DFT results

Crystal; Symmetry; System; Theory; Remark; Work function Φ [eV]
Ni2SnY2(010) surface; Immm; 11.1 Å film; hybrid DFT (HSE06); -; 3.67
ordered Hf1.5Zr0.5BiAs(11-20) surface; P3m1; 9.8 Å film; HISS; -; 4.10
Ba2Pd6SiAs; R-3m; (11-20) surface, 10.0 Å film; DFT (r2SCAN); -; 3.75
Ir2PtTi3(101) surface; P4/mmm; 11.1 Å film; DFT (r2SCAN); -; 4.17
Rh5Ta4(100) surface; I4/mmm; 4.2 Å film; hybrid DFT (HSE06); doubtful; 4.45
AuTa(110) surface; P4/mmm; 12.2 Å film; DFT (LDA); -; 4.68
niobium(IV) fluoride (NbF4); I4/mmm; 2D sheet, 2 layers; DFT (LDA); -; 5.41
La2Rh2Ga; Cmce; (110) surface, 7.6 Å film; DFT (PBEsol); -; 3.18
AlAuTi(100) surface; I4mm; 8.8 Å film; DFT (r2SCAN); -; 3.83
Sr4Mg3Ag; P4/mmm; (110) surface, 14.3 Å film; DFT (r2SCAN); -; 2.81
C5Ta4W; -; (100) slab, about 14 Å thick ({211} on the underlying cubic axes), with V for the outermost Ta; mBEEF; doubtful; 4.52
Sr2PbGe2; Cmmm; (100) surface, 8.1 Å film; DFT (r2SCAN); -; 3.14